Computed values

At the r²SCAN level, orthorhombic Cu2Si [Cmcm] shows a DOS at the Fermi level of 0.16 per eV per atom.
At the r²SCAN level, orthorhombic Sr3Pd3Zn2 [Cmcm] shows a DOS at the Fermi level of 0.40 per eV per atom.